With r2SCAN+rVV10, we obtain for a C atom (in a molecule with no bond to the surface; bonded to 3 H and N; one of 6 alike) of intact adsorbed ZrCp(NMe2)3 on hydroxylated α-Al2O3(0001), with 15.3 bridging OH per nm² (coverage 0.73 per nm²) a length of the shortest carbon–hydrogen bond of 1.09 Å, a longest C-H bond distance of 1.10 Å, a C–N bond length of 1.46 Å and a height along the surface normal, measured from the adsorbate-free slab's topmost heavy atom of 3.0 Å. With r2SCAN+rVV10, we obtain for a C atom (bonded to 2 H, O and C; C-O 1.47 Å, C-C 1.51 Å; one of 2 alike) of intact adsorbed Si(OEt)4 on Mo(110) with one threefold-site O atom per two top-layer Mo atoms (2×1 periodicity) (coverage 0.89 per nm²) (remark: at best metastable, as a reacted form is lower) a length of the shortest carbon–hydrogen bond of 1.09 Å, a longest C-H bond distance of 1.10 Å and a height along the surface normal, measured from the adsorbate-free slab's topmost heavy atom of 2.0 Å. Calculations on a C atom (in a molecule with no bond to the surface; bonded to 3 H and Si; 1.5 Å above the adsorbate-free surface's top heavy atom) of intact adsorbed SiMe3(OMe) on O-precovered Ru(0001) (0.25 ML, hcp sites, 2×2) (coverage 0.99 per nm²) with r2SCAN+rVV10 yield a length of the shortest carbon–hydrogen bond of 1.09 Å, a longest C-H bond distance of 1.12 Å and a C–Si bond length of 1.86 Å. Calculations on a C atom (in C2H5O; bonded to 3 H and C) of reacted EtOH (split into C2H5O (on Hf) and H (on O)) on clean a-HfO2 slab (coverage 0.84 per nm²) with r2SCAN+rVV10 (remark: one small patch, and a learned potential made the glass; other products may be lower) yield a length of the shortest carbon–hydrogen bond of 1.09 Å, a longest C-H bond distance of 1.10 Å, an interatomic distance between bonded C atoms of 1.52 Å and a height along the surface normal, measured from the adsorbate-free slab's topmost heavy atom of 0.8 Å. With r2SCAN+rVV10, we obtain for a C atom (bonded to 3 H and N; C-N 1.50 Å) of intact adsorbed Sn(NMe2)4 on adsorbate-free β-Si3N4(0001) (coverage 0.67 per nm²) (remark: the surface is metastable, as it has a lower form) a length of the shortest carbon–hydrogen bond of 1.08 Å, a longest C-H bond distance of 1.09 Å and a height along the surface normal, measured from the adsorbate-free slab's topmost heavy atom of 1.7 Å. With r2SCAN+rVV10, we obtain for a C atom (bonded to 3 H and N; C-N 1.43 Å) of intact adsorbed Ta(NMe2)5 on bare monoclinic ZrO2(-111) (coverage 0.75 per nm²) (remark: partly dissociated, with a bond stretched by over 18%) a length of the shortest carbon–hydrogen bond of 1.09 Å, a longest C-H bond distance of 1.10 Å and a height along the surface normal, measured from the adsorbate-free slab's topmost heavy atom of 1.6 Å.